aqueous acid–base equilibrium [NbO(C$_2$H$_3$O$_2$)(OH)$_2$(H$_2$O)$_2$] ⇌ H⁺ + [NbO(C$_2$H$_3$O$_2$)(OH)$_3$(H$_2$O)]⁻, ligand, in any protonation state: acetate; ωB97M-V/SMD//B3LYP-D4 with no outer waters and a literature proton hydration energy (remark: this method missed its lab check; the method's mean absolute error on like measurements is 4.1 log units); pKa at 25 °C: 3.1; standard Gibbs energy of reaction at 25 °C: 17.5 kJ/mol
elementary step Al(acac)(CH$_3$CH(CH$_2$)CH$_3$)2* → Al(CH$_3$CH(CH$_2$)CH$_3$)2* + acac* over RuAl(110) with mixed Al/Ru termination, acac: acetylacetonate; harmonic transition-state theory on rev-vdW-DF2 (remark: this method missed its lab check on barriers; the barrier may be too low, as DFT didn't follow the whole path; DFT didn't follow the whole path); log10 of the forward rate constant in s⁻¹ (200 °C): 3.1; log10 of the forward rate constant in s⁻¹ (300 °C): 5.0; log10 of the forward rate constant in s⁻¹ (400 °C): 6.4; log10 of the backward rate constant in s⁻¹ (300 °C, per site at unit coverages): 6.5; log10 of the reaction probability per collision from the gas (300 °C): 0.0
single W adatom on one layer of pseudomorphic Ir on Cu(111); r²SCAN+rVV10 (remark: this method missed its lab check on metal adatoms; the added element's arrangement is assumed; one such structure, met by chance); adsorption energy from the free atom, once it has entered or rearranged the surface: -6.752 eV
sapphire (Al$_2$O$_3$), Mg-Zn pair (Mg$_{Al}$–Zn$_{Al}$), charge -1, spin 1/2, about C1 symmetry, nucleus: Zn with 6 O at 1.92 to 2.13 Å, part of the defect, 2.08 Å from the atom with the most spin; PBEsol on HSE06 geometries (remark: HSE06, which gave the structure, may spread the hole too far; the isotropic part lacks core polarization); isotropic ⁶⁷Zn hyperfine coupling a: -27.2 MHz; axial ⁶⁷Zn hyperfine coupling b (A∥ = a + 2b): 15.5 MHz
Fe on Ga's site near the interface of amorphous SiO2 on amorphous InGaZnO4, 2.6 Å into the amorphous InGaZnO4 from interface 1; r²SCAN (remark: one site in one model; shallow levels aren't counted); stable charge with the Fermi level at the VBM of amorphous InGaZnO4: 1 e; stable charge with the Fermi level at the CBM of amorphous InGaZnO4: 0.00 e
oxygen vacancy with 2 adjacent Hf replaced by 2 Al near the interface between amorphous HfO$_2$ and amorphous SiO$_2$, z = 1.2 Å into amorphous HfO$_2$, with z = 0 at interface 1; TASK (remark: one site in one model; one charge is only metastable; includes a wider rearrangement of the stack; the same calculation in HSE06 missed its lab check); transition level above valence band of amorphous HfO2 (+1/0): -1.61 eV
Si [Fd$\bar{3}$m], ordered Te-for-Si substitution (1 per 16 Si sites), R3m Si$_{15}$Te cell, zero net charge, [111] tensile loading, transverse and shear stresses relaxed; r²SCAN (remark: the cell distorts with no load, and only one orientation of that was followed; a metastable form, as the cell has a lower one with no load); volume change (at 1% tensile strain): 0.6 %; volume change (at 2.5% tensile strain): 1.4 %; volume change (at 5% tensile strain): 2.9 %; volume change (at 7.5% tensile strain): 4.6 %; volume change (at 10% tensile strain): 6.5 %; volume change (at 12.5% tensile strain): 8.5 %
Mo(N(CH$_3$)$_2$)4* → Mo(CH$_3$NCH$_2$)(N(CH$_3$)$_2$)3* + H* on Mo(110) with 5.7 CH$_3$ nm⁻² preadsorbed, periodic surface cell of 1.75 square nanometres; harmonic transition-state theory on optB88-vdW//rev-vdW-DF2 (remark: the same calculation in rev-vdW-DF2 missed its lab check on clean surfaces' barriers; any barrier to entering the layer is left out; may be too fast, as any rise to the separated fragments isn't counted); log10 of the reaction probability per collision from the gas (300 °C, if the layer doesn't block it): -5.4
4H-SiC [P6$_3$mc], Mg-Si pair (Mg$_{Si}$–Si$_{C}$), on the quasi-cubic site of C and the quasi-cubic site of Si, net spin 0 μB at charge 0 and 1 μB at charge -1; HSE06 (remark: such values missed their lab check); relaxation energy (charge 0, from the geometry of charge -1): 0.34 eV; Huang Rhys factor (charge 0, from the geometry of charge -1): 7.1; effective phonon energy (charge 0, along the 0/-1 configuration coordinate): 40 meV; relaxation energy (charge -1, from the geometry of charge 0): 0.38 eV; Huang Rhys factor (charge -1, from the geometry of charge 0): 7.6; effective phonon energy (charge -1, along the 0/-1 configuration coordinate): 42 meV
single F adatom on the Zr(0001) surface; PBEsol; distance to the nearest Zr atom (at its lowest site): 2.23 Å; height above the clean surface's outermost atom (at its lowest site): 1.25 Å; magnitude of its Hirshfeld spin moment (at its lowest site): 0.00 μB; energy in the hcp hollow less that in the fcc hollow: 0.135 eV
wurtzite Al0.67Sc0.33N with As on 8.33% of the anion sites, stress-free, one quasi-random Al32Sc16N44As4 cell; PBEsol; longitudinal sound speed along c at open circuit: 8.46 km/s
surface-bound NO on the (100) facet of iridium, periodic surface cell of 1.19 square nanometres; rev-vdW-DF2; work function (0.8 per nm²): 5.89 eV; mean Bader charge per adsorbate (0.8 per nm²): -0.39 e; work function (3.4 per nm²): 6.07 eV; mean Bader charge per adsorbate (3.4 per nm²): -0.38 e; work function (5.0 per nm²): 6.20 eV; mean Bader charge per adsorbate (5.0 per nm²): -0.38 e